Computed values

formula  system  method  remark  result
(0001) face of beta-Si3N4 carrying 6.0 NH2 sites and 6.0 NH sites per nm²  band of the rock of NH2 bonded to Si (5 modes per cell) at the reacting site before the step N-H* + Hf(NMe2)4 → N-Hf(NMe2)3* + HNMe2, 1.5 nm² cell  rev-vdW-DF2  not checked against measurements  per-cell infrared absorption intensity for light polarized normal to the surface 5.9 km/mol
α-cristobalite SiO2(101) with 4.9 single silanols per nm²  band of the symmetric N-C stretch of CH2 bonded to C and N (mixed with the Si-N stretch of N bonded to two C and Si; C-C stretch of CH3 bonded to C; one mode per cell) at the reacting site after the step O-H* + SiMe3(NEt2) → O-SiMe2(NEt2)* + CH4, 1.6 nm² cell  r²SCAN+rVV10  not checked against measurements; the product may have lower forms  per-cell infrared absorption intensity for light polarized normal to the surface 0.0 km/mol
a-InGaZnO4 (6.9 OH/nm²)  band of the O-H stretch of OH bonded to Ga (one mode per cell) at the reacting site before the step O-H* + O-SiH2(NEt2)* → (O)2SiH2* + HNEt2 (earlier: SiH2(NEt2)2 binds at O-H and loses NEt2 as HNEt2), 1.2 nm² cell  rev-vdW-DF2  not checked against measurements; one small patch, and a learned potential made the glass  per-cell infrared absorption intensity for light polarized normal to the surface 1.9 km/mol
H-terminated Si(100)-(2×1) (one H per dimer atom)  band of the umbrella of CH3 bonded to O (mixed with the antisymmetric deformation of CH3 bonded to C; antisymmetric deformation of CH3 bonded to O; one mode per cell) at the reacting site after the step Si-H* + Hf(MeCp)2Me(OMe) → Si-Hf(MeCp)2(OMe)* + CH4, 1.2 nm² cell  GGA-PBEsol  not checked against measurements; the product may have lower forms; rough, from few k-points  integrated IR absorption intensity per cell, summed over both in-plane polarisations 0.4 km/mol
clean p(2×2)-reconstructed Ge(100) surface with asymmetric dimers  band of the rock of CH3 bonded to N (mixed with the rock of CH3 bonded to C; N-C stretch of CH2 bonded to C and N; the higher in wavenumber of 2 such; 6 modes per cell) at the reacting site after the step Hf(NEtMe)4 → Hf(NEtMe)3* + NEtMe*, 1.3 nm² cell  GGA-PBEsol  not checked against measurements; another conformer than in r2SCAN+rVV10; the product may have lower forms  per-cell infrared absorption intensity for light polarized normal to the surface 22 km/mol